Calculated properties

When a neutral Ni vacancy in strontium molybdenum nickel phosphide (SrMoNiP$_{2}$) (space group No. 119) (calculated in a cell of 25 atoms) is calculated with HSE06, the density of states N(E) averaged over approximately E$_{F}$ ± 0.4 eV is 0.355 states/eV per atom.

When bulk BaSnO3 (cubic perovskite, Pm-3m) is measured, the band gap is 3.0 eV (indirect, approximate). We ran HSE06 on the (010) facet of barium tin oxide (BaSnO$_{3}$) (space group No. 15) (thickness t = 10.4 Å) and found that its computed energy gap is 3.05 eV.

We ran PET-OMAD-S+D3(BJ) (machine-learned potential) on BiCaMg$_{2}$P (space group No. 156) and found that its mean atomic volume is 23.9 Å³ per atom.

We ran r2SCAN on LaRuNiGa2 (space group P4/nmm) and found that its lattice parameter a is 4.408 Å, its unit-cell edge length c is 9.347 Å, its mass density is 8.013 g/cm³, its average nearest-neighbor distance is 2.575 Å and its shortest nearest-neighbor distance is 2.428 Å.

We ran HSE06 on Ba3In2As4 (space group C2/m) and found that its mean atomic volume is 31.8 Å³ per atom.

We ran r2SCAN on neutral C in an interstitial position in barium gold silicide (Ba$_{2}$Au$_{3}$Si) (space group No. 25) (24-atom supercell, elemental reference states) and found that its ΔE$_{f}$ is 0.43 eV.

We ran r2SCAN on As$_{8}$Ge$_{2}$PbSnZn$_{4}$ (space group No. 5) and found that its ΔE$_{mix}$ vs. I$\bar{4}$ Zn$_{2}$SnGeAs$_{4}$ and I$\bar{4}$ Zn$_{2}$PbGeAs$_{4}$ is 0.828 meV/atom.

We ran PET-OMat-S (machine-learned potential) on Pd replacing Cd in zinc blende CdTe (space group No. 216) (1 in every 16 substituted) and found that its substitution energy is 1.38 eV.

We ran HSE06 on RbSrCl3 (space group Pnma, orthorhombic) and found that its computed energy gap is 6.63 eV.

We ran PBEsol+D3 on a sheet of Bi2Sb4SeTe8 (space group Cm) (2 layers) (remark: doubtful) and found that its EA is 4.32 eV.

When barium scandium tin oxide (Ba$_{3}$ScSn$_{2}$O$_{9}$) (space group No. 164) is calculated with SCAN+rVV10, the density of states N(E) averaged over approximately E$_{F}$ ± 0.4 eV is 0.610 states/eV per atom.

We ran MEAM (force field) on a neutral Fe vacancy (12-fold site) in A15 Fe (space group Pm-3n) (32-atom cell, from the pure elements) and found that its ΔE$_{f}$ is 1.88 eV.

We ran HSE06 on a (111)-oriented slab of SrTl$_{3}$ intermetallic (roughly 8 angstroms thick) (remark: doubtful: the k-mesh, or the interpolation on it, may be too coarse) and found that its density of states N(E) averaged over approximately E$_{F}$ ± 0.2 eV is 0.605 states/eV per atom.

We ran optPBE-vdW on the (010) facet of Ti$_{4}$TaMn intermetallic (space group No. 12) (thickness t = 8.9 Å) (remark: doubtful: it includes the strain energy of another functional's geometry) and found that its γ$_{surf}$ is 2.05 J m-2.

When the (010) surface of Al2B3As3Sb2 (space group Imm2) (7.5 Å film) is calculated with r2SCAN+D3(BJ) (remark: doubtful: the cells may differ in a second way, such as a distortion that only some of them made, so their differences needn't come from the stated change), the density of states N(E) averaged over approximately E$_{F}$ ± 0.2 eV is 0.177 states/eV per atom.

We ran PBEsol on the (11-20) surface of Mg2BiN (space group R-3m) (8.2 Å film) and found that its work function φ is 4.31 eV.

We ran PBEsol on the (010) facet of lanthanum scandium titanium oxide (La$_{2}$ScTiO$_{6}$) (space group No. 14) (thickness t = 11.3 Å) and found that its net spin moment is 0.10 μB per atom.

We ran r2SCAN on a (100)-oriented slab of Pd$_{8}$SbTe$_{2}$ (ca. 7 Å thick, in the ordered crystal's own setting) and found that its density of states N(E) averaged over approximately E$_{F}$ ± 0.2 eV is 0.356 states/eV per atom.

When a neutral Pt antisite on the W site in W$_{2}$RuPt intermetallic (space group No. 139) (calculated in a cell of 32 atoms) is calculated with AM05, the density of states N(E) averaged over approximately E$_{F}$ ± 0.4 eV is 0.553 states/eV per atom.

When Mn$_{2}$CoAl intermetallic (space group No. 216) is calculated with r2SCAN+rVV10, the largest atomic spin magnetic moment is 3.656 μ_B.

We ran r2SCAN on the (110) surface of Sc3Te4 (space group C2/m) (3.9 Å film) and found that its density of states N(E) averaged over approximately E$_{F}$ ± 0.2 eV is 1.117 states/eV per atom.

When a neutral Hf-on-Ti antisite in Hf3Ti2Sb3 (space group P63/mcm) (32-atom cell, from the pure elements) is calculated with PBEsol, the ΔE$_{f}$ is 0.33 eV.

When the (100) facet of gallium aluminum antimonide (GaAl$_{4}$Sb$_{5}$) (space group No. 119) (thickness t = 8.7 Å) is calculated with TASK, the ionization potential (IP) is 5.06 eV.

When gallium telluride (Ga$_{2}$Te$_{5}$) (space group No. 12) is calculated with rev-vdW-DF2, the mean atomic volume is 31.7 Å³ per atom.

We ran r2SCAN+rVV10 on Au replacing Zn (site 1 of 2) in CrZn$_{6}$ intermetallic (space group No. 139) (1 in every 24 substituted) and found that its density of states N(E) averaged over approximately E$_{F}$ ± 0.4 eV is 0.352 states/eV per atom, its degree of spin polarisation around E$_{F}$ is -1.98 %, its total magnetic moment per cell is 0.544 μ_B and its largest atomic spin magnetic moment is 3.115 μ_B.

When Te substituting for Se in PbSnSSe (space group P21/m) (1 in 8) is calculated with PBEsol, the substitution energy is 0.50 eV.

We ran HSEsol on the (10$\bar{1}$0) facet of PdNiIn$_{3}$ intermetallic (space group No. 164) (thickness t = 3.8 Å) (remark: doubtful: it includes the strain energy of another functional's geometry) and found that its γ$_{surf}$ is 1.41 J m-2.

We ran PBEsol on tantalum niobium cobalt silicide (TaNb$_{3}$Co$_{2}$Si$_{4}$) (space group No. 5) (remark: doubtful: it relaxed to a cell whose proportions differ from the given one's by over 8%) and found that its mean atomic volume is 13.8 Å³ per atom.

We ran PBEsol on Ca$_{4}$Au$_{5}$In intermetallic (space group No. 123) and found that its mean atomic volume is 22.1 Å³ per atom.

We ran r2SCAN+SOC on Br substituting for B (site 1 of 2) in β-MoB2 (space group R-3m) (1 in 16) and found that its density of states N(E) averaged over approximately E$_{F}$ ± 0.4 eV is 0.268 states/eV per atom.

We ran r2SCAN on a (101)-oriented slab of AsBaCaF (~8 Å thick, indexed on the ordered crystal's axes, outermost Ca replaced by Pb) and found that its EA is 2.57 eV.

We ran r2SCAN on lithium iron oxide (LiFeO$_{3}$) (space group No. 1) (remark: not the ground state) and found that its largest atomic spin magnetic moment is 2.346 μ_B.